Computed values

At the ωB97M(2) with measured sublimation enthalpies level, the reaction Ru(CH2CHCH2)2(cod)(g) + 39 O3(g) → Ru(s) + 14 CO2(g) + 39 O2(g) + 11 H2O(g) (cod: 1,5-cyclooctadiene) (remark: the same calculation in ωB97M-V missed its lab check) shows an enthalpy change of the reaction at 298 K of -157.16 eV. According to ωB97M(2) with measured sublimation enthalpies, Mo(CH₂CHCH₂)₄ (g) + 6 HCHO (g) = Mo (s) + 6 C₂H₂ (g) + 6 CO (g) + 10 H₂ (g) (remark: the same calculation in ωB97M-V missed its lab check) has an enthalpy change of the reaction at 298 K of 11.60 eV.